DFT results

With BEEF-vdW on rescaled rev-vdW-DF2 geometries, we obtain for one W dopant at a first-layer Ru lattice site of the Ru(10-11) slab (remark: the same calculation in rev-vdW-DF2 missed its lab check on pure metals) a reaction energy ΔE for host + W(s) → W-substituted host + Ru(s) of 0.13 eV and a solute segregation energy (zero at the corresponding site 4.4 Å deep, negative where this site is more stable) of 0.40 eV. Calculations on the metathesis reaction Rh(CH<sub>2</sub>CHCH<sub>2</sub>)(CO)<sub>2</sub> + Ga(CH<sub>3</sub>)<sub>3</sub> → Rh(CH<sub>3</sub>)(CO)<sub>2</sub> + Ga(CH<sub>2</sub>CHCH<sub>2</sub>)(CH<sub>3</sub>)<sub>2</sub> in the gas phase with collision-limit rate theory on PBE0-D3(BJ)//ωB97X-D3(BJ) (remark: not checked against measurements; no saddle was found, and the real rate may be far lower) yield an upper bound on log10(k<sub>∞</sub>/cm³ molecule⁻¹ s⁻¹) at 100 °C of -30.2, an upper bound on log10(k<sub>∞</sub>/cm³ molecule⁻¹ s⁻¹) at 200 °C of -25.4, an upper bound on log10(k<sub>∞</sub>/cm³ molecule⁻¹ s⁻¹) at 300 °C of -22.3 and an upper bound on log10(k<sub>∞</sub>/cm³ molecule⁻¹ s⁻¹) at 400 °C of -20.1.